First-principles data

Formula & Case & Method & Remark & IR intensity per cell summed over both in-plane directions [km/mol] \\
\hline
α-cristobalite SiO2(101) with 4.9 single silanols per nm² & band of the bend of OH bonded to Hf (the higher in wavenumber of 2 such; one mode per cell) at the reacting site after the step Hf-O-H* + SiMe3(NMe2) → Hf-O-SiMe3* + HNMe2 (earlier: HfCl4 binds at O-H and loses Cl as HCl, then H2O replaces the grafted group's Cl with OH, releasing HCl (three times)), 1.6 nm² cell & GGA-PBEsol & not checked against measurements; another conformer than in r2SCAN+rVV10; a dipole slope is far from the other methods'; the product may have lower forms; less sure, as it couples to atoms that were held; rough, from few k-points & 160 \\